Simulation summary

- ScHCp2 adsorbed on Al/Sc-terminated Al3Sc(111): r2SCAN+rVV10//rev-vdW-DF2 (remark: the same calculation in rev-vdW-DF2 missed its lab check) formation energy (against Sc(s), CH4(g) and H2(g)) 8.79 eV